DFT results

Rh (Fm-3m), randomly placed Si atoms on Rh sites, 2.9 per 100 lattice sites by PBEsol -> minimum interatomic distance r_min for Si-Si pairs 2.89 Å, closest Si···Rh contact 2.49 Å, minimum interatomic distance r_min for Rh-Rh pairs 2.58 Å
Mo3Si (Pm-3n, no. 223), atomic site-swapping disorder, long-range order parameter S = 0.50, with 1 fully ordered and 0 fully disordered by PBEsol -> minimum interatomic distance r_min for Si-Si pairs 2.36 Å, closest Si···Mo contact 2.37 Å, minimum interatomic distance r_min for Mo-Mo pairs 2.39 Å
Hf2Si (I4/mcm, no. 140), random distribution of silicon vacancies, Si-site fraction 19%, overall site fraction 6.2/100 by PBEsol -> minimum interatomic distance r_min for Si-Si pairs 2.49 Å, closest Si···Hf contact 2.70 Å, minimum interatomic distance r_min for Hf-Hf pairs 2.82 Å
Pt2Si (I4/mmm, no. 139), atomic site-swapping disorder, long-range order parameter S = 0.75, with 1 fully ordered and 0 fully disordered by PBEsol (remark: even the perfect host changes shape in PBEsol, so it may not keep this structure; the lattice partly rebuilt itself on relaxing; a cell changed shape, which a film might not allow) -> minimum interatomic distance r_min for Si-Si pairs 2.35 Å, closest Si···Pt contact 2.27 Å, minimum interatomic distance r_min for Pt-Pt pairs 2.53 Å
TiC (Fm-3m, no. 225), random substitution of titanium by silicon, Ti-site fraction 6%, overall site fraction 2.9/100 by PBEsol -> minimum interatomic distance r_min for Si-Si pairs 3.02 Å, closest Si···Ti contact 2.98 Å, closest Si···C contact 2.06 Å, minimum interatomic distance r_min for Ti-Ti pairs 2.99 Å, closest Ti···C contact 2.13 Å, minimum interatomic distance r_min for C-C pairs 2.80 Å